Computed values

With PET-MAD-S 1.6+D3(BJ) (machine-learned potential), we obtain for Ga8Te2Se5S (P3m1) (remark: without LO-TO splitting) a highest Γ-point phonon frequency of 316 cm^-1.

With PBEsol, we obtain for Co3PdNi3 (R3) a cell volume per atom of 11.0 A^3/atom.